DFT results

Formula  Case  Method  Remark  E_rel of the parent crystal (reference: bulk monoclinic P21/c) [meV per cation]
a free-standing (011) film of 8 cation layers cut from polar orthorhombic (Pca21) HfO2  polar axis c, with 3 H2O taken up on each face per 37 Å² cell  PBEsol on r2SCAN+rVV10 geometries  not checked against measurements  60.0
T-phase (P42/nmc) Hf0.5Zr0.5O2 (101) film with 5 layers of metal ions and vacuum on both sides  indexed on a 3.6 × 3.6 × 5.2 Å cell, Hf and Zr in alternate planes, with 4 × (O added as a peroxide) on each face per 45 Å² cell  PBEsol on r2SCAN+rVV10 geometries  not checked against measurements  106.6